DFT results

non-crystalline Y2O3, one Ar atom, energetically preferred site in one glass model, centered 1.41 Å from the nearest atom of the unperturbed network, closest approach Ar–Y at 2.78 Å, guest at rest by r²SCAN+rVV10 (remark: a learned potential made the glass; bonds of the glass change) -> Bader effective charge of argon -0.06 e, greatest distance moved by any atom of the glass 1.43 Å, ΔE_strain of the amorphous host 0.79 eV, residual strain energy after gas removal 0.03 eV